formula; system; method; remark; integral reaction energy at this coverage, averaged from zero coverage [eV]
initially clean (100) surface of ZrN after 1.2 N per nm² have each been replaced by 3 F; reaction N(surface) + 3 HF(g) → 3 F(surface) + NH3(g), cell area 0.84 nm²; r²SCAN+rVV10; not checked against measurements; -4.66
4H-SiC(0001)–H (one H per topmost Si) after Br substitution at 1.0 sites per nm²; reaction H(surface) + 1/2 Br2(g) → Br(surface) + 1/2 H2(g), cell area 0.98 nm²; rev-vdW-DF2//r²SCAN+rVV10; "r2SCAN+rVV10 missed its lab check on metals; on the hexagonally stacked one of this polytype's two terraces"; -1.36